Calculated properties

Compound & Space group & Case & Method & Remark & Result \\
\hline
Sc5S2 & C2/c & - & HSE06 hybrid DFT & doubtful: it includes the strain energy of another functional's geometry & formation enthalpy -1.12 eV/atom \\
Y$_{2}$NiP & Amm2, no. 38 & (110) slab, 8.3 Å film & r2SCAN meta-GGA & - & density of states N(E) averaged over approximately E$_{F}$ ± 0.2 eV 0.568 states/eV per atom \\
ZrNbAl$_{4}$ & F$\bar{4}$3m, no. 216 & neutral aluminum vacancy defect (VAl), 24-atom cell, from the pure elements & optB88-vdW & doubtful: it includes the strain energy of another functional's geometry & defect formation enthalpy ΔH$_{f}$ 0.58 eV \\
alpha-AgGaO2 & R-3m & Sb substituting for Ga, 1 in 7 & HSE06 hybrid DFT & doubtful: it includes the strain energy of another functional's geometry & energy of substitution 3.56 eV \\